At the DFT-PBEsol level, SrPdIn4 (space group Cmcm) shows a volume of 24.0 Å³ per atom.
At the DFT-PBEsol level, the (10-10) surface of LuPdAl (space group P-62m) (18.6 Å film) shows a surface energy of 1.73 J/m².
At the DFT-PBEsol level, a (10-10)-oriented film of Mn3Sn (about 9 Å thick) (remark: doubtful) shows a work function of 4.44 eV.
At the hybrid DFT (HSE06) level, the Pt7Ga2Sn (100) surface (space group I4/mmm) (4.0 Å film) (remark: doubtful: it includes the strain energy of another functional's geometry) shows a surface energy of 1.65 J/m².
At the hybrid DFT (HSE06) level, the Fe4ZnGa (100) surface (space group C2/m) (3.5 Å film) shows a density of states within about 0.2 eV of the Fermi level of 0.296 states/eV per atom, a spin polarisation near the Fermi level of 37.30 % and a largest spin moment on one atom of 3.147 μB.
According to DFT-PBEsol, the Bi2AsTe (10-10) surface (space group R-3m) (6.5 Å film) (remark: doubtful) has a density of states within about 0.2 eV of the Fermi level of 0.439 states/eV per atom.
According to hybrid DFT (HSE06), Ti8Co7Ir (space group I4/mmm) has a net moment of 0.44 μB per atom.
At the hybrid DFT (HSE06) level, Ag at the Cd position (site 3 of 4) in Cd4Zn4Se7Te (space group P3m1) (1 in 12) shows a computed widest gap near the Fermi level of 0.607 eV and a computed gap between filled and empty levels of 0.000 eV.
At the DFT-PBEsol level, the ZrTiAg (100) surface (space group I4mm) (9.3 Å film) shows a work function of 3.55 eV.
At the HISS level, the (001) surface of TiNb2Ge6 (space group C222) (20.3 Å film) shows a density of states within about 0.2 eV of the Fermi level of 0.450 states/eV per atom.
According to DFT (r2SCAN), CaPd4P2 (space group P42/mnm) has a density of states within about 0.4 eV of the Fermi level of 0.493 states/eV per atom.
According to SevenNet-l3i5 (machine-learned potential), Cs2TeI4 (space group I4/mmm) has a shear modulus (Hill average) of 3.54 GPa, a Young's modulus (Hill average) of 9.03 GPa, an elastic constant C11 of 10.93 GPa, an elastic constant C12 of 3.87 GPa, an elastic constant C13 of 4.58 GPa and an elastic constant C33 of 12.05 GPa.
At the DFT (r2SCAN) level, the BaCa2Au2 (110) surface (space group Cmc21) (8.3 Å film) shows a work function of 2.53 eV.
According to HISS, PdNiAgIn2 (space group P3m1) has a computed band gap of 0.00 eV.
According to DFT-PBEsol, Sn at the Ta position (11-fold site) in α-pentatantalum trisilicide (space group I4/mcm) (5% Sn) has a density of states within about 0.4 eV of the Fermi level of 0.388 states/eV per atom.
Experiment gives bulk HfS2 (P-3m1) a band gap of 1.96 eV (indirect). At the r2SCAN+D3(BJ) level, a sheet of HfS2 (space group R-3m) (2 layers) shows a computed band gap of 1.51 eV.
At the hybrid DFT (HSE06) level, Cd substituting for Li in Rb2LiAs (space group Cmcm) (1 in 8) (remark: doubtful: it includes the strain energy of another functional's geometry) shows a substitution energy of 0.98 eV.
At the DFT-PBEsol level, the Mo2CSi (11-20) surface (space group P-6m2) (5.9 Å film) shows a work function of 4.07 eV.
According to DFT (r2SCAN), In2GaAl3P6 (space group Pm) has a lattice constant a of 6.879 Å, a lattice constant b of 3.966 Å and a lattice constant c of 9.722 Å.
At the hybrid DFT (HSE06) level, Ba at the La position in La2Pt3GaSi4 (space group C222) (1 in 6) shows a density of states within about 0.4 eV of the Fermi level of 0.277 states/eV per atom.
At the DFT-PBEsol level, Sc2Ni3Sn2 (space group Cm) shows a density of states within about 0.4 eV of the Fermi level of 0.662 states/eV per atom.
At the TPSS level, HfVO4 (space group I41md) (remark: doubtful: it includes the strain energy of another functional's geometry) shows an energy of formation of -2.90 eV per atom.
At the DFT (r2SCAN) level, a (100)-oriented film of RhAs (rhodium monoarsenide) (about 11 Å thick, with P for the outermost As) shows a density of states within about 0.2 eV of the Fermi level of 0.529 states/eV per atom.
According to DFT (r2SCAN), Fe substituting for Ga in SC16 GaAs (space group Pa-3) (1 in 16) has a lattice constant a of 6.953 Å, a mean distance from the doped site to its 4 nearest neighbours of 2.457 Å and a change in volume per atom of -0.370 %.